Computed values

antipolar orthorhombic (Pbca) Hf0.25Zr0.75O2 with uncompensated vacancies on 1.56% of the O sites (stress-free, one quasi-random Zr24Hf8O63 cell) was studied in PBEsol (remark: not checked against measurements), where its computed electronic band gap (counting any defect levels) equals 1.37 eV.
A C atom (bonded to 3 H and Ga; C-Ga 2.01 Å) of intact adsorbed GaMe3 on bare amorphous InGaZnO4 (coverage 0.86 per nm²) was studied in r2SCAN ΔSCF on r2SCAN+rVV10 geometries (remark: its lab check passed, but had no case like this; one small patch, and a learned potential made the glass; at best metastable, as a reacted form is lower), where its C 1s core-level binding energy (CLBE, from the surface's pre-adsorption vacuum level, aligned to one measured peak) equals 289.28 eV.
Within transition-state theory on r2SCAN+rVV10, HfCl4 adsorbed on a full inhibitor layer of pyridine (bound by pyridine → C5H4N* + ½ H2; 4.7 per nm²), less one molecule per cell, on bare W(110) (1.48 nm² cell, gas at 10 Pa) (remark: not checked against measurements; the inhibitors move aside, over an unknown barrier; with estimated vibrations) is found to have a common logarithm of the fraction of sites occupied by the intact molecule at equilibrium at 250 °C, disregarding reactions of 0.0.
Within HSE06, O vacancy with 2 added H atoms near the amorphous Al2O3/amorphous In3GaZn2O8 interface (a-In3GaZn2O8 side of interface 1, d = 0.4 Å) (remark: one site in one model) is found to have a total spin magnetic moment (q = 0) of 0.00 μ_B.